G0W0@ωB97X-D3(BJ)//ωB97X-D3(BJ) predicts that gaseous In(vinyl) (name: vinylindium) (remark: not checked against measurements) has an E_B of occupied level 2 (numbered from the HOMO, degenerate levels grouped) of 9.9 eV, an E_B of occupied level 3 (numbered from the HOMO, degenerate levels grouped) of 11.7 eV, an E_B of occupied level 4 (numbered from the HOMO, degenerate levels grouped) of 13.5 eV, an E_B of occupied level 5 (numbered from the HOMO, degenerate levels grouped) of 15.3 eV, an E_B of occupied level 6 (numbered from the HOMO, degenerate levels grouped) of 18.3 eV and an E_B of occupied level 7 (numbered from the HOMO, degenerate levels grouped) of 23.5 eV.
G0W0@ωB97X-D3(BJ)//ωB97X-D3(BJ) gives gaseous InF3(SMe2) (name: (dimethyl sulfide)trifluoroindium) (remark: not checked against measurements) an E_B of occupied level 2 (numbered from the HOMO, degenerate levels grouped) of 13.0 eV, an E_B of occupied level 3 (numbered from the HOMO, degenerate levels grouped) of 13.2 eV, an E_B of occupied level 4 (numbered from the HOMO, degenerate levels grouped) of 13.3 eV, an E_B of occupied level 5 (numbered from the HOMO, degenerate levels grouped) of 13.8 eV, an E_B of occupied level 6 (numbered from the HOMO, degenerate levels grouped) of 14.1 eV and an E_B of occupied level 7 (numbered from the HOMO, degenerate levels grouped) of 14.5 eV.
G0W0@ωB97X-D3(BJ)//ωB97X-D3(BJ) predicts that gaseous SnH3F (name: fluorotrihydridotin) (remark: not checked against measurements) has an E_B of occupied level 2 (numbered from the HOMO, degenerate levels grouped) of 14.3 eV, an E_B of occupied level 3 (numbered from the HOMO, degenerate levels grouped) of 18.0 eV and an E_B of occupied level 4 (numbered from the HOMO, degenerate levels grouped) of 34.9 eV.
G0W0@ωB97X-D3(BJ)//ωB97X-D3(BJ) gives gaseous LiI (name: lithium iodide) (remark: not checked against measurements) an E_B of occupied level 2 (numbered from the HOMO, degenerate levels grouped) of 9.4 eV and an E_B of occupied level 3 (numbered from the HOMO, degenerate levels grouped) of 19.1 eV.
G0W0@ωB97X-D3(BJ)//ωB97X-D3(BJ) predicts that gaseous InBr3(SMe2) (name: tribromo(dimethyl sulfide)indium) (remark: not checked against measurements) has an E_B of occupied level 2 (numbered from the HOMO, degenerate levels grouped) of 10.3 eV, an E_B of occupied level 3 (numbered from the HOMO, degenerate levels grouped) of 10.5 eV, an E_B of occupied level 4 (numbered from the HOMO, degenerate levels grouped) of 11.3 eV, an E_B of occupied level 5 (numbered from the HOMO, degenerate levels grouped) of 11.6 eV, an E_B of occupied level 6 (numbered from the HOMO, degenerate levels grouped) of 12.9 eV and an E_B of occupied level 7 (numbered from the HOMO, degenerate levels grouped) of 14.3 eV.
G0W0@ωB97X-D3(BJ)//ωB97X-D3(BJ) predicts that gaseous GaH2(OiPr) (name: dihydrido(isopropoxo)gallium) (remark: not checked against measurements) has an E_B of occupied level 2 (numbered from the HOMO, degenerate levels grouped) of 10.5 eV, an E_B of occupied level 3 (numbered from the HOMO, degenerate levels grouped) of 11.4 eV, an E_B of occupied level 4 (numbered from the HOMO, degenerate levels grouped) of 12.7 eV, an E_B of occupied level 5 (numbered from the HOMO, degenerate levels grouped) of 12.8 eV, an E_B of occupied level 6 (numbered from the HOMO, degenerate levels grouped) of 13.2 eV and an E_B of occupied level 7 (numbered from the HOMO, degenerate levels grouped) of 13.8 eV.
G0W0@ωB97X-D3(BJ)//ωB97X-D3(BJ) predicts that gaseous MgClI (name: chloroiodomagnesium) (remark: not checked against measurements) has an E_B of occupied level 2 (numbered from the HOMO, degenerate levels grouped) of 11.3 eV, an E_B of occupied level 3 (numbered from the HOMO, degenerate levels grouped) of 11.8 eV, an E_B of occupied level 4 (numbered from the HOMO, degenerate levels grouped) of 13.0 eV, an E_B of occupied level 5 (numbered from the HOMO, degenerate levels grouped) of 20.9 eV and an E_B of occupied level 6 (numbered from the HOMO, degenerate levels grouped) of 24.3 eV.
G0W0@ωB97X-D3(BJ)//ωB97X-D3(BJ) gives gaseous Mg(OiPr)2 (name: diisopropoxomagnesium) (remark: not checked against measurements) an E_B of occupied level 2 (numbered from the HOMO, degenerate levels grouped) of 12.6 eV, an E_B of occupied level 3 (numbered from the HOMO, degenerate levels grouped) of 13.3 eV, an E_B of occupied level 4 (numbered from the HOMO, degenerate levels grouped) of 13.6 eV, an E_B of occupied level 5 (numbered from the HOMO, degenerate levels grouped) of 14.5 eV, an E_B of occupied level 6 (numbered from the HOMO, degenerate levels grouped) of 15.1 eV and an E_B of occupied level 7 (numbered from the HOMO, degenerate levels grouped) of 15.9 eV.
G0W0@ωB97X-D3(BJ)//ωB97X-D3(BJ) predicts that gaseous InCl2(NHtBu) (name: (tert-butylamido)dichloroindium) (remark: not checked against measurements) has an E_B of occupied level 2 (numbered from the HOMO, degenerate levels grouped) of 11.2 eV, an E_B of occupied level 3 (numbered from the HOMO, degenerate levels grouped) of 11.5 eV, an E_B of occupied level 4 (numbered from the HOMO, degenerate levels grouped) of 11.9 eV, an E_B of occupied level 5 (numbered from the HOMO, degenerate levels grouped) of 12.2 eV, an E_B of occupied level 6 (numbered from the HOMO, degenerate levels grouped) of 12.5 eV and an E_B of occupied level 7 (numbered from the HOMO, degenerate levels grouped) of 12.8 eV.